Simulation summary

* loss of one H atom from adsorbed SiH$_{2}$CH$_{3}$ to the Ru(0001) surface, leaving SiHCH$_{3}$* and H*: rev-vdW-DF2 (remark: not checked against measurements; a bond is so stretched that an adsorbate may be little more than its pieces) energy of reaction with all species adsorbed separately -0.15 eV
* reaction Al(dmap)Cl2* → AlCl2* + dmap* on Al/Ni-terminated NiAl(110), dmap: 1-dimethylamino-2-propoxide: rev-vdW-DF2 (remark: this method puts whole depositions too far uphill; an adsorbate has partly split) energy of reaction with all species adsorbed separately 0.81 eV
* amorphous SiCN:H dielectric whose H atomic fraction is 39% (represented by Si$_{36}$N$_{22}$C$_{28}$H$_{54}$), reaction Si-C + HCl → Si-Cl + H-C of one molecule with one Si-C bond, at one 1.89 Å bond picked for a low transition state and for a low product, with the attacked Si bonded to 1 H, 1 N and 2 C, and the leaving C to 1 H and 3 Si at angles of 90°, 110° and 146° to the bond: PBE0-D3(BJ) on r²SCAN+rVV10 geometries (remark: the same calculation in r2SCAN+rVV10 missed its lab check on reaction energies; the glass is a bond-switching model) reaction energy ΔE referenced to the isolated molecule and the bare glass, negative if favorable -2.12 eV
* fragmentation of surface-bound Nb(cyclo[CCHCHCHCH]) into Nb and cyclo[CCHCHCHCH] adsorbates on silicon-terminated NbSi$_{2}$(10-12): r²SCAN+rVV10//rev-vdW-DF2 (remark: this method puts whole depositions too far uphill; the surface itself rearranges) energy of reaction with all species adsorbed separately 1.20 eV
* amorphous Si$_{3}$N$_{4}$ with 4.3×10¹⁴ cm⁻² NH$_{2}$ and 4.3×10¹⁴ cm⁻² NH, reaction C2F3O2* + H* → CF3COOH at a full inhibitor layer of CF3COOH (bound by CF3COOH + NH2* → C2O2F3* + NH3; 3.4 per nm²), A = 1.16 nm² per cell: HSE06-D3(BJ)//r²SCAN+rVV10 (remark: r2SCAN+rVV10 missed its lab check on layers' densities and losses; its edge-sharing tetrahedra may be unusually reactive; one patch of a glass that a learned potential made; the slab has a lower form) reaction energy after desorption of the gaseous product 3.76 eV
* loss of one H atom from adsorbed CHCHCHCHCHO to the Cu(111) surface, leaving CHCHCHCCHO* and H*: rev-vdW-DF2 (remark: not checked against measurements) energy of reaction with all species adsorbed separately 0.50 eV
* reaction Al(C2H5)(Cp)* → Al(Cp)* + C2H5* on Al-terminated θ-CuAl2(001): optB88-vdW//rev-vdW-DF2 (remark: this method puts whole depositions too far uphill; a bond is so stretched that an adsorbate may be little more than its pieces) energy of reaction with all species adsorbed separately 0.03 eV
* otherwise unpassivated Si(001)-(2×1), reaction Ge2H5* → GeH2* + GeH3* (decomposition of an adsorbed fragment; the group's GeH3 moves to a surface Si atom that is bonded to its site, and its Ge atom bonds to a surface Si atom that is bonded to its site) at neighbouring atoms of two dimers in one row (Si-Ge2H5 and Si-H), A = 2.36 nm² per surface cell: rev-vdW-DF2//r²SCAN+rVV10 (remark: not checked against measurements) best-site reaction energy to the product, among the sites sampled -0.99 eV
* Al(CH$_{3}$)$_{2}$Br* fragmentation step giving Al(CH$_{3}$)Br* + CH$_{3}$* on an Al$_{3}$Sc(111) slab with an Al/Sc mixed termination: RPBE//rev-vdW-DF2 (remark: this method puts whole depositions too far uphill) energy of reaction with all species adsorbed separately -0.08 eV
* loss of one H atom from adsorbed CHNH to the Ni(111) surface, leaving HCN* and H*: r²SCAN+rVV10//rev-vdW-DF2 (remark: not checked against measurements) energy of reaction with all species adsorbed separately -0.28 eV
* bare WC(0001), ending in W, reaction SiMe3(NMe2) → SiC4H12N* + CH3* (SiMe3(NMe2) = (dimethylamino)trimethylsilane), A = 0.88 nm² per cell: optB88-vdW//r²SCAN+rVV10 (remark: not checked against measurements) reaction energy with the products still adsorbed and the surface annealed, referenced to the separated reactants -2.60 eV
* hydrogen abstraction from CH$_{3}$OH* by acac*, yielding CH$_{3}$O* and Hacac*, on Mo(110), Hacac: acetylacetone (enol), acac: acetylacetonate: rev-vdW-DF2 (remark: not checked against measurements) energy of reaction with all species adsorbed separately -0.34 eV
* loss of one H atom from adsorbed CH$_{3}$CNHCH$_{2}$ to the Ir(111) surface, leaving CH$_{3}$CNHCH* and H*: RPBE//rev-vdW-DF2 (remark: not checked against measurements) energy of reaction with all species adsorbed separately -0.11 eV
* splitting of chemisorbed RuHCl3 into adsorbed RuCl3 and a hydrogen adatom on Al-terminated RuAl(100): r²SCAN+rVV10//rev-vdW-DF2 (remark: this method puts whole depositions too far uphill; a bond is so stretched that an adsorbate may be little more than its pieces) energy of reaction with all species adsorbed separately 1.12 eV
* dried amorphous SiO$_{2}$ surface exposing strained Si sites (free OH density 1.4 nm⁻²), reaction O-H* + Ge2H6 → O-GeH3* + GeH4, A = 1.45 nm² per cell: HSE06-D3(BJ)//r²SCAN+rVV10 (remark: not checked against measurements; one patch of a glass that a learned potential made; the slab has a lower form) energy of the adsorbed products relative to the separated reactants -0.38 eV, E(separated products) − E(separated reactants) -0.03 eV, desorption energy of the gaseous by-product 0.36 eV
* SiH$_{4}$(ad) → SiH$_{3}$(ad) + H(ad) on Co/Si-terminated CoSi(100) precovered with 8.5 × 10¹⁴ Cl atoms/cm², in-plane cell area 1.17 nm²: r²SCAN+rVV10//rev-vdW-DF2 (remark: not checked against measurements; the surface itself rearranges; the slab's lower magnetic state isn't used) energy of reaction with all species adsorbed separately -0.10 eV
* non-crystalline Al$_{2}$O$_{3}$ with 7.2 surface OH groups per square nanometer, reaction [C2H5O]* + Hf(NMe2)4 → NMe2* + [C2H5O]Hf(NMe2)3 (Hf(NMe2)4 = tetrakis(dimethylamido)hafnium) at a full inhibitor layer of ethanol (bound by EtOH + OH* → C2H5O* + H2O; 5.4 per nm²), less one molecule per cell,, A = 1.11 nm² per cell: optB88-vdW//r²SCAN+rVV10 (remark: not checked against measurements; one patch of a glass that a learned potential made; the slab has a lower form) energy of the adsorbed products relative to the separated reactants -0.91 eV
* reaction CoCp2* → Co(cyclo[CCHCHCHCH])(Cp)* + H* on Al/Co-terminated CoAl(110): rev-vdW-DF2 (remark: this method puts whole depositions too far uphill; the program warned about an electronic state) energy of reaction with all species adsorbed separately -1.80 eV
* the reaction CCCH2CH(O)O* → CCCH2CHO* + O* on W(110): optB88-vdW//rev-vdW-DF2 (remark: not checked against measurements) energy of reaction with all species adsorbed separately -0.77 eV
* reaction AlCpCl* → Al(Cp)* + Cl* on Al-terminated Al3Ti(110): rev-vdW-DF2 (remark: this method puts whole depositions too far uphill) energy of reaction with all species adsorbed separately 0.28 eV
* Rh(111) with 6.0 Cl/nm² on the terrace, etch step *RhCl + *Cl → RhCl2(g) (the Rh is an adatom, and takes Cl from the terrace), surface area of 0.99 nm² per cell: RPBE//r²SCAN+rVV10 (remark: not checked against measurements; another form of the site takes a further ligand with no barrier; its electronic state is in doubt; other bonds change too; r2SCAN+rVV10's magnetism here may be an artefact) reaction energy to the adsorbed products, before desorption -0.02 eV
* H-capped germanium (100)-(2×1) surface, one H on each atom of the dimers, reaction Ge-H* + SiH3Me → Ge-SiH2Me* + H2 (SiH3Me = methylsilane), A = 1.28 nm² per cell: r²SCAN+rVV10 (remark: not checked against measurements; other bonds change too) energy of the adsorbed products relative to the separated reactants -0.39 eV, E(separated products) − E(separated reactants) -0.34 eV, desorption energy of the gaseous by-product 0.05 eV
* the reaction TiF4* + SiI3* → TiF3* + SiFI3* on Si-terminated C49-TiSi2(021) (axes a < c < b): optB88-vdW//rev-vdW-DF2 (remark: this method puts whole depositions too far uphill; the surface itself rearranges; an adsorbate has partly split) energy of reaction with all species adsorbed separately -0.05 eV
* dissociation of adsorbed CCCC into 2 adsorbed C2 on the Ni/Si-terminated NiSi(111) surface: r²SCAN+rVV10//rev-vdW-DF2 (remark: not checked against measurements) energy of reaction with all species adsorbed separately -0.29 eV
* m-ZrO$_{2}$(-111) hydroxylated with 4.5 bridging OH nm⁻², reaction O-[C3H9Si]* + MoCl5 → O-MoCl4* + [C3H9Si]Cl at a full inhibitor layer of (dimethylamino)trimethylsilane (bound by SiMe3(NMe2) + H* → SiC3H9* + C2H7N; 3.0 per nm²), A = 1.33 nm² per cell: r²SCAN+rVV10 (remark: not checked against measurements; a surface atom is drawn up, over an unknown barrier; other bonds change too) energy of the adsorbed products relative to the separated reactants -1.44 eV, E(separated products) − E(separated reactants) -1.17 eV
* fluorinated (-111) surface of monoclinic HfO$_{2}$ with 18.3 F atoms per nm², ligand transfer F* + AlCl(CH3)2 → Cl* + AlF(CH3)2, which hands Cl to a top Hf atom (originally bonded to 5 F and 3 O; already with 1 Cl in place of as many F), surface area of 1.31 nm² per cell: ωB97M-V//r²SCAN+rVV10 (remark: not checked against measurements; the ligand ends on another atom; the starting surface has a lower form; the surface is metastable, as it has a lower form) energy of reaction between the separated reactants and the separated products 0.09 eV, product desorption energy 1.01 eV
* bond scission in CH$_{2}$CH* to give CH$_{2}$* and CH* on ZrSi$_{2}$(021) with Si termination (axis convention c < a < b): optB88-vdW//rev-vdW-DF2 (remark: not checked against measurements) energy of reaction with all species adsorbed separately -0.13 eV
* cyclo[CH(SiCl$_{3}$)CHCHCHCH]* → cyclo[CH(SiCl$_{2}$)CHCHCHCH]* + Cl* on Si-terminated PtSi(011) (b < a < c): optB88-vdW//rev-vdW-DF2 (remark: not checked against measurements) energy of reaction with all species adsorbed separately -0.96 eV
* bare TiN(100), reaction Ru(EtCp)(dmpd) → Ru(EtCp)* + dmpd* (Ru(EtCp)(dmpd) = (2,4-dimethylpentadienyl)(ethylcyclopentadienyl)ruthenium) at a full inhibitor layer of bis(dimethylamino)dimethylsilane (bound by SiMe2(NMe2)2 → SiC4H12N* + C2H6N*; 1.1 per nm²), less one molecule per cell,, 1.78 nm² cell: optB88-vdW//r²SCAN+rVV10 (remark: not checked against measurements) energy of the adsorbed products relative to the separated reactants -1.36 eV
* the reaction COH* → OH* + C* on Co(0001): rev-vdW-DF2 (remark: not checked against measurements) energy of reaction with all species adsorbed separately -0.03 eV
* reaction Si$_{3}$H$_{8}$* + Cl* → SiH$_{3}$SiH$_{2}$SiH$_{2}$* + HCl* on Si-terminated Mo$_{3}$Si(110): rev-vdW-DF2 (remark: not checked against measurements; an adsorbate has partly split) energy of reaction with all species adsorbed separately 0.81 eV
* dissociation of Al(CH$_{3}$CH(CH$_{2}$)CH$_{3}$)3F* into Al(CH$_{3}$CH(CH$_{2}$)CH$_{3}$)2F* and CH$_{3}$CH(CH$_{2}$)CH$_{3}$* on Al-terminated Al$_{3}$Ta(110): optB88-vdW//rev-vdW-DF2 (remark: this method puts whole depositions too far uphill) energy of reaction with all species adsorbed separately -0.21 eV